| Formula | Space group | Theory | Closest H–O contact distance [Å] | Closest H–N contact distance [Å] | Closest C–H contact distance [Å] | Closest C–N contact distance [Å] | Closest H–Cl contact distance [Å] |
|---|---|---|---|---|---|---|---|
| C₁₀H₁₄ClN₃O₂ | Cc, #9 | r²SCAN+rVV10 | 0.97 | 1.04 | 1.08 | 1.33 | 2.18 |